First-principles data

When the (10-10) face of TaIrCo (space group P6$_3$/mmc, #194) (slab thickness = 7.3 Å) is calculated with DFT-PBEsol, the computed energy band gap is 0.0 eV.
When MgNi$_3$F$_8$ (space group R-3m, #166) is calculated with HSE03, the magnetic moment is 0.5 Bohr magnetons per atom.
When the (100) face of SnSi$_4$C$_2$Ge$_3$ (space group Imm2, #44) (slab thickness = 7.0 Å) is calculated with r2SCAN+D3(BJ), the electron affinity χ is 4.6 eV.
When substitutional Pd on the Cu site ($\mathrm{Pd_{Cu}}$) (next to 8 Cu and 4 Pt) in Pt$_2$AuCu$_5$ (space group I4/mmm, #139) (sublattice concentration 1/20) is calculated with DFT-r2SCAN, the cell length a is 5.509 angstrom, the c-axis lattice parameter is 7.051 angstrom, the average distance from the dopant site to its 12 nearest neighbors is 2.708 angstrom and the ΔV/V (per-atom volumes) is 0.597 %.
We ran r2SCAN+D3(BJ) on Te substituting for Ta (site 1 of 2) in 4Hb-TaS2 (space group P63/mmc) (8.33% Te) and found that its DOS within ~0.4 eV of E$_F$ is 0.522 states/eV per atom.
We ran PET-OMAD-S (machine-learned potential) on In$_3$Al$_2$P$_4$As (space group C2, #5) and found that its E$_{form}$ is -0.3 eV per atom.
When a neutral vacancy on the Te sublattice ($\mathrm{V_{Te}}$) (site 2 of 3) in ordered MoSe$_{1.25}$Te$_{0.75}$ (space group Pm, #6) (24-atom host supercell) is calculated with DD-r2SCANH, the computed largest gap near E$_F$ is 0.526 eV and the computed energy of the lowest unoccupied state relative to the highest occupied state is 0.526 eV.
We ran PET-OMAD-S (machine-learned potential) on the (11-20) surface of V4C2PS (space group P-6m2) (7.6 Å film) and found that its γ$_{surf}$ is 2.4 J/m^2.
We ran HISS on SrMg$_4$Ga$_2$ (space group Cmmm, #65) and found that its DOS within ~0.2 eV of E$_F$ is 0.347 states/eV per atom.
We ran DFT-r2SCAN on Co$_2$Pd$_3$Ni$_3$ (space group Cm, #8) and found that its cell length a is 10.96 angstrom, its b lattice parameter is 2.642 angstrom and its c-axis lattice parameter is 8.721 angstrom.
When a neutral vacancy on the Cu sublattice ($\mathrm{V_{Cu}}$) in CuSnBi (space group F-43m, #216) (pure-element reservoirs, 24-atom supercell) is calculated with DFT-r2SCAN (remark: doubtful), the E$_{form}$ is -0.3 eV.
We ran v2-sregTM on the (001) face of Nb$_2$VC$_2$ (space group C2/m, #12) (slab thickness = 5.5 Å) and found that its DOS within ~0.2 eV of E$_F$ is 0.746 states/eV per atom.
When a neutral Ir vacancy in IrGaO4 (space group I41md) (24-atom cell) is calculated with DFT-HSE06 (remark: doubtful: the average over energy may be far from the value at the Fermi level itself, and can even change the other way), the DOS within ~0.4 eV of E$_F$ is 0.197 states/eV per atom.
When Tl$_2$InTiCl$_6$ (space group R-3, #148) is calculated with vdW-DF, the magnetic moment is 0.1 Bohr magnetons per atom.
When the (110) face of YScAuAg (space group F-43m, #216) (slab thickness = 9.8 Å) is calculated with r2SCAN+D3(BJ)-ATM, the DOS within ~0.2 eV of E$_F$ is 0.896 states/eV per atom.
We ran HSEsol on the (100) face of Mg$_3$Hf$_2$TiN$_6$ (space group C2/m, #12) (slab thickness = 13.2 Å) and found that its computed direct gap E$_g$,dir is 1.986 eV.